Calculations on a surface Ti atom (bonded to 8 Si, and to I of the adsorbate; 0.1 Å above the adsorbate-free surface's top heavy atom; one of 2 alike) beside reacted SiH2I2 (split into SiH2 (on Si and Ti) and 2 × I (on Ti)) on clean C54-TiSi2(001) (at a coverage of 0.64/nm²) with RPBE ΔSCF on r2SCAN+rVV10 geometries (remark: its lab check passed, but had no case like this; the thin slab distorts; the surface is metastable, as it has a lower form; its calibration, in a metal, may not carry over; other products may be lower) yield a core-level Ti 2p3/2 binding energy (from the Fermi level, calibrated to one measured line) of 454.04 eV.
Calculations on a Ti atom (bonded to 4 Cl, and to O of the surface) of intact adsorbed TiCl4 on O/TiN(111) (1 ML in bulk-continuation N sites, 1/3 of the O present as OH) (at a coverage of 1.08/nm²) with RPBE ΔSCF on r2SCAN+rVV10 geometries (remark: its lab check passed, but had no case like this; an idealized termination; its calibration, in a metal, may not carry over; less sure for a transition metal in a compound) yield a core-level Ti 2p3/2 binding energy (from the Fermi level, calibrated to one measured line) of 456.01 eV.
Calculations on a surface Ti atom (bonded to 5 O, and to Br of the adsorbate; 0.5 Å below the adsorbate-free surface's top heavy atom) beside reacted HBr (split into Br (on Ti) and H (on O)) on bare, unpassivated (101) surface of the anatase polymorph of TiO2 (at a coverage of 0.86/nm²) with PBEsol ΔSCF on r2SCAN+rVV10 geometries (remark: its lab check passed, but had no case like this; its calibration, in a metal, may not carry over; other products may be lower; less sure for a transition metal in a compound) yield a core-level Ti 2p3/2 binding energy (from the vacuum level of the adsorbate-free surface, calibrated to one measured line) of 462.90 eV.
With LAK ΔSCF on r2SCAN geometries, we obtain for a Ti atom (bonded to 5 N at 2.05 to 2.15 Å and 1 O at 2.16 Å; bonded to the added O; in the electrode's outer plane) at interstitial O (2.1 Å into the monoclinic HfO2(010) from the electrode's outer plane) in a stack of MIM structure with a monoclinic HfO2(010) dielectric and TiN(001) electrodes (remark: atoms' shifts narrowly missed their lab check; one small model of the interface; the stack has a lower, rebuilt form; includes a wider rearrangement of the stack; atoms move off their sites) a core-level Ti 2p3/2 binding energy (from the Fermi level, calibrated to one measured line) of 455.07 eV and a core-level Ti 2p binding-energy shift (relative to the mean line inside the electrode without the defect) of 0.10 eV.